[r2SCAN] rhombohedral Mn3FeSi4 (R3, rhombohedral), Fe(Si)^{×} (next to 1 Fe, 6 Mn and 6 Si), cell size N_atoms = 32: density of states within about 0.4 eV of the Fermi level = 0.449 states/eV per atom, spin polarisation near the Fermi level = -31.05 %, net spin moment of the cell = 34.4 μB, largest spin moment on one atom = 2.941 μB
[HSE03] orthorhombic Pd3B (Pnma, orthorhombic), Cu(Pd) (13-fold site), 1/24 substitution: density of states within about 0.4 eV of the Fermi level = 0.299 states/eV per atom
[optB88-vdW] V2MoAl (P42/mmc), W substituting for Mo, 25% W: density of states within about 0.4 eV of the Fermi level = 1.173 states/eV per atom
[HSE06] tetragonal MnNiN2 (I-42d, tetragonal), Al(Ni), 1/8 substitution (remark: doubtful: the cells may differ in a second way, such as a distortion that only some of them made, so their differences needn't come from the stated change): density of states within about 0.4 eV of the Fermi level = 0.421 states/eV per atom
[PBEsol] rhombohedral Y8GaSb3Te4 (R-3m, rhombohedral), B(i)^{×}, cell size N_atoms = 32: density of states within about 0.4 eV of the Fermi level = 0.344 states/eV per atom
[r2SCAN] Hf4NbC5 (I4/m), Mo substituting for Nb, 1 in 4: density of states within about 0.4 eV of the Fermi level = 0.226 states/eV per atom
[r2SCAN] tetragonal LaCo2SiP (I4mm, tetragonal), V(Si)^{×}, cell size N_atoms = 25: density of states within about 0.4 eV of the Fermi level = 0.637 states/eV per atom, spin polarisation near the Fermi level = 5.29 %, net spin moment of the cell = 6.769 μB, largest spin moment on one atom = 0.767 μB
[WC] tetragonal MgFeNi2C (P4/mmm, tetragonal): density of states within about 0.4 eV of the Fermi level = 0.737 states/eV per atom, spin polarisation near the Fermi level = -8.18 %, largest spin moment on one atom = 0.398 μB